| Crystal | Space group | Case | Method | Result |
|---|---|---|---|---|
| BaCu2Ge2La | P-3m1 | - | r²SCAN | bulk modulus 64 GPa |
| In4S7Sr | Pmmn | - | r2SCAN+rVV10 | a-axis hole effective mass 0.61 mₑ; hole effective mass along the c axis 2.2 mₑ; hole effective mass along the b axis 3.9 mₑ |
| AuRhO2 | P63/mmc | - | r²SCAN | heat of formation -0.66 eV per atom |
| Br2Hg2S2Sn | P2_1/c | - | r2SCAN+rVV10 | density of states effective mass for electrons 1.3 mₑ; NC (300 K) 3.6e+19 cm⁻³; gap to the next-higher conduction band 0.00 eV; valence-band hole effective mass 1.9 mₑ; density-of-states mass md* for holes 3.5 mₑ; valence band effective density of states Nv at 300 K 1.6e+20 cm⁻³ |
| Br7Ga2Hg2 | Cm | - | r2SCAN+rVV10 | mean net atomic charge of Hg from Bader analysis 0.31 e; mean net atomic charge of Ga from Bader analysis 1.38 e; mean net atomic charge of Br from Bader analysis -0.48 e |
| BaEu2Si3O10 | P21/m | - | r²SCAN | density of states effective mass for electrons 12 mₑ; NC (300 K) 9.9e+20 cm⁻³; ΔE to next CB (same spin) 0.00 eV; E_CBM(opposite spin) − E_CBM 3.77 eV; valence-band hole effective mass 12 mₑ; density-of-states mass md* for holes 8.8 mₑ |
| manganic carbonate (Mn2(CO3)3) | P1 | - | r2SCAN+U | conduction-band effective mass 2.60 mₑ |
| GePd2Sr2 | Fdd2 | - | r²SCAN | Bader volume averaged over Sr sites 20.0 Å^3; Bader volume averaged over Pd sites 26.5 Å^3; Bader volume averaged over Ge sites 26.7 Å^3 |
| C19H14IN | P-1 | - | r2SCAN+rVV10 | hole effective mass along the c axis 2.3 mₑ; hole effective mass at 14° from the normal to the bc plane 12 mₑ |
| CoSi4 | P3121 | - | r²SCAN | Co 3d PDOS at EF (states/eV/Co atom) 0.31; Si 3p PDOS at EF (states/eV/Si atom) 0.20 |
| As8Ni3Rh | P2/m | - | r²SCAN | heat of formation -0.34 eV per atom |
| L12 Pt3V | - | - | r²SCAN | V 3d PDOS at EF (states/eV/V atom) 1.50; Pt 5d PDOS at EF (states/eV/Pt atom) 0.72 |
| AlGeMo6 | Pm-3 | - | r²SCAN | molybdenum 4d occupation number per atom 5.3; mean energy of the filled molybdenum 4d states measured from the Fermi level -2.87 eV; aluminum 3p occupation number per atom 2.2; mean energy of the filled aluminum 3p states measured from the Fermi level -3.37 eV; germanium 4s occupation number per atom 1.2; mean energy of the filled germanium 4s states measured from the Fermi level -10.22 eV |
| C22H46N6S2 | P-1 | - | r2SCAN+rVV10 shifted to the HSE06 gap | n(0) 1.67; clamped-ion dielectric permittivity ε(∞) 2.79; refractive index at 589 nm 1.70; static electronic birefringence 0.115; birefringence Δn at 589 nm 0.128; Abbe's number 40 |
| MgPt4 | Imma | - | r²SCAN | Pt 5d PDOS at EF (states/eV/Pt atom) 0.61 |
| AsCuSn | P3m1 | 119Sn Mössbauer parameters | r²SCAN | tin isomer shift referenced to SnO2 or CaSnO3 3.17 mm/s; Mössbauer quadrupole splitting of tin -0.27 mm/s; electric field gradient Vzz at Sn 3.25 ×10²¹ V/m²; (Vxx − Vyy)/Vzz at the Sn site 0.00 |